Computed values

| Formula | Method | C-F bond length to the leaving ligand in the reactant [Å] | Total Wiberg-Mayer bond order to the leaving ligand | Relaxed force constant of the dissociating bond [N/m] | Atoms-in-molecules (AIM) charge on the leaving ligand in the reactant [e] | De to unrelaxed fragments [kJ/mol] |
|---|---|---|---|---|---|---|
| the gas-phase reaction CFCl3 → CCl3 + F | PBE0-D3(BJ) | 1.334 | 0.91 | 527 | -0.64 | 455 |
| gas-phase reaction CF3I → CF2I + F | PBE0-D3(BJ) | 1.324 | 0.92 | 570 | -0.65 | 499 |